Compound & System & Functional & E_strained − E_unstrained [meV/atom] & in-plane uniaxial stress (+ tensile, − compressive) [N/m] \\
\hline
As2S3 & freestanding sheet, +2% uniaxial strain in its plane, at right angles to a shortest lattice vector, other dimensions held & PBEsol+D3 & 2.528 & 0.862 \\